First-principles data

Task: estimate the r2SCAN result for SrZnGa2S5 (space group P21).
Answer: density 3.55 g/cm³, energy above competing phases 63 meV/atom and cohesive energy 3.86 eV/atom

Task: estimate the r2SCAN result for Bi$_{2}$Ba$_{3}$Se$_{6}$ (space group R-3m, no. 166) (non-spin-polarized).
Answer: density 5.89 g/cm³ and cohesive energy 3.79 eV/atom

Q: What does r²SCAN+rVV10 give for TaNbGe2As6 (space group C2/m)?
A: The density is 7.08 g/cm³, the energy above competing phases is 64 meV/atom, the cohesive energy is 4.48 eV/atom and the states at Fermi level is 0.05 per eV per atom.

Task: estimate the r2SCAN result for HfTbNa$_{3}$O$_{5}$ (space group P2$_{1}$/c, no. 14).
Answer: density 6.29 g/cm³ and energy above competing phases 4 meV/atom

Q: What does r²SCAN+U give for AlFeCu$_{2}$O$_{5}$ (space group P1, no. 1)?
A: The density is 5.26 g/cm³ and the energy above competing phases is 43 meV/atom.

Task: estimate the r2SCAN result for Ti4MoNi3 (space group Cmcm).
Answer: density 6.89 g/cm³, energy above competing phases 36 meV/atom, cohesive energy 5.09 eV/atom and states at Fermi level 0.79 per eV per atom

Q: What does r²SCAN+U+rVV10 give for CoSbO$_{3}$ (space group P2$_{1}$/c, no. 14)?
A: The density is 6.20 g/cm³ and the energy above competing phases is 24 meV/atom.

Task: estimate the r2SCAN result for FeMn$_{3}$Ta$_{2}$ (space group Amm2, no. 38).
Answer: density 11.82 g/cm³, cohesive energy 5.13 eV/atom and states at Fermi level 0.63 per eV per atom

Q: What does r²SCAN+rVV10 give for TiGa$_{2}$S$_{5}$ (space group P2/c, no. 13)?
A: The density is 3.47 g/cm³, the energy above competing phases is 53 meV/atom, the cohesive energy is 4.32 eV/atom and the states at Fermi level is 0.12 per eV per atom.

Task: estimate the r²SCAN+rVV10 result for Ga$_{3}$LaO$_{6}$ (space group Pna2$_{1}$, no. 33).
Answer: density 5.49 g/cm³ and cohesive energy 5.54 eV/atom

Q: What does r²SCAN+rVV10 give for Zr3Se5 (space group R-3m)?
A: The density is 5.65 g/cm³, the energy above competing phases is 90 meV/atom, the cohesive energy is 5.43 eV/atom and the states at Fermi level is 0.25 per eV per atom.

Task: estimate the r2SCAN result for BaCa2O3 (space group P3).
Answer: density 4.42 g/cm³, energy above competing phases 69 meV/atom and cohesive energy 5.45 eV/atom

Task: estimate the r²SCAN+rVV10 result for Sc$_{2}$HgSiO$_{6}$ (space group P-1, no. 2).
Answer: density 5.89 g/cm³ and cohesive energy 6.05 eV/atom

Task: estimate the r²SCAN+U result for CrFe$_{3}$O$_{6}$ (space group Ia-3, no. 206).
Answer: density 5.08 g/cm³ and energy above competing phases 24 meV/atom

Task: estimate the r2SCAN result for Zn3PtO5 (space group Pmma).
Answer: density 7.68 g/cm³, energy above competing phases 11 meV/atom and cohesive energy 4.01 eV/atom

Q: What does r²SCANh give for HfNaS$_{2}$ (space group R-3m, no. 166)?
A: The density is 5.72 g/cm³.

Q: What does r2SCAN give for PdAl2O4 (space group P21/c)?
A: The density is 5.18 g/cm³, the energy above competing phases is 156 meV/atom and the cohesive energy is 5.61 eV/atom.

Task: estimate the r²SCAN+U result for MnYLaBaO$_{6}$ (space group Cmcm, no. 63).
Answer: density 5.84 g/cm³

Task: estimate the r2SCAN result for NaBe$_{3}$AlC$_{2}$H$_{2}$ (space group P6$_{3}$mc, no. 186).
Answer: density 2.08 g/cm³ and cohesive energy 4.18 eV/atom

Task: estimate the r²SCAN+rVV10 result for SnFeSe$_{3}$ (space group P-1, no. 2).
Answer: density 5.33 g/cm³, energy above competing phases 34 meV/atom, cohesive energy 3.69 eV/atom and states at Fermi level 0.14 per eV per atom

Task: estimate the r2SCAN result for BiTiZr$_{2}$ (space group I4/mcm, no. 140).
Answer: density 8.21 g/cm³, energy above competing phases 5 meV/atom, cohesive energy 4.90 eV/atom and states at Fermi level 0.66 per eV per atom

Task: estimate the r²SCAN+rVV10 result for Rh$_{2}$SbTe$_{6}$ (space group P-3m1, no. 164).
Answer: density 7.65 g/cm³, energy above competing phases 76 meV/atom, cohesive energy 3.56 eV/atom and states at Fermi level 0.57 per eV per atom

Q: What does r²SCAN+rVV10 give for SnMnBi$_{2}$S$_{6}$ (space group Pmn2$_{1}$, no. 31)?
A: The density is 5.67 g/cm³, the energy above competing phases is 22 meV/atom and the cohesive energy is 3.63 eV/atom.

Task: estimate the r2SCAN result for CsMn2SbBr2 (space group P222).
Answer: density 4.51 g/cm³, energy above competing phases 73 meV/atom and cohesive energy 3.08 eV/atom

Task: estimate the r2SCAN result for TiWC2 (space group P63/mmc).
Answer: density 10.22 g/cm³, energy above competing phases 133 meV/atom, cohesive energy 7.45 eV/atom and states at Fermi level 0.22 per eV per atom

Task: estimate the r2SCAN result for Ru$_{2}$LaAs$_{2}$ (space group I4/mmm, no. 139).
Answer: density 8.55 g/cm³, energy above competing phases 8 meV/atom, cohesive energy 5.32 eV/atom and states at Fermi level 0.47 per eV per atom

Q: What does r2SCAN give for CuNiV$_{2}$ (space group Pm, no. 6)?
A: The density is 7.68 g/cm³, the energy above competing phases is 49 meV/atom, the cohesive energy is 4.56 eV/atom and the states at Fermi level is 0.76 per eV per atom.

Q: What does r2SCAN give for Ta$_{3}$C (space group P2$_{1}$/m, no. 11)?
A: The density is 15.30 g/cm³, the energy above competing phases is 113 meV/atom, the cohesive energy is 8.28 eV/atom and the states at Fermi level is 0.52 per eV per atom.

Q: What does r2SCAN give for Mn$_{4}$ZrHf (space group R3m, no. 160)?
A: The density is 8.41 g/cm³, the energy above competing phases is 41 meV/atom, the cohesive energy is 4.30 eV/atom and the states at Fermi level is 0.76 per eV per atom.

Q: What does r2SCAN give for Fe$_{6}$Ca$_{5}$O$_{14}$ (space group Cm, no. 8)?
A: The density is 3.67 g/cm³, the energy above competing phases is 38 meV/atom and the cohesive energy is 5.44 eV/atom.

Q: What does r2SCAN give for Cr$_{3}$Tb$_{3}$Te$_{4}$ (space group R-3m, no. 166)?
A: The density is 7.80 g/cm³, the energy above competing phases is 405 meV/atom and the states at Fermi level is 0.47 per eV per atom.

Task: estimate the r2SCAN result for BeB2N2 (space group R-3m).
Answer: density 3.19 g/cm³ and cohesive energy 5.77 eV/atom